Calculated properties

r2SCAN meta-GGA gives RbAg$_{2}$NbS$_{4}$ (rubidium silver niobium sulfide) (P$\bar{1}$, no. 2) a ΔH$_{f}$ of -0.87 eV atom⁻¹.
r2SCAN+rVV10 predicts that Nb$_{5}$S$_{2}$ (niobium sulfide) (I4/mmm, no. 139) (nonmagnetic calculation) has a ΔH$_{f}$ of -0.68 eV atom⁻¹.
r2SCAN+U gives Fe$_{5}$Nb$_{2}$O$_{12}$ (iron niobium oxide) (P1, no. 1) a ΔH$_{f}$ of -2.10 eV atom⁻¹.
r2SCAN+rVV10 predicts that BrIrSe (P6$_{3}$mc, no. 186) has a ΔH$_{f}$ of -0.33 eV atom⁻¹.
r2SCAN+rVV10 gives AgBi$_{2}$I$_{3}$O$_{2}$ (P2$_{1}$/m, no. 11) a ΔH$_{f}$ of -0.85 eV atom⁻¹.
rev-vdW-DF2 predicts that AlZr4RuI4 (P-3m1) has a ΔH$_{f}$ of -0.61 eV atom⁻¹.
DFT (PBE) predicts that Mo$_{5}$As$_{4}$ (molybdenum arsenide) (I4/m, no. 87) has a ΔH$_{f}$ of -0.28 eV atom⁻¹.
r2SCANh gives Li5Cu3S4 (P-42m) a ΔH$_{f}$ of -1.03 eV atom⁻¹.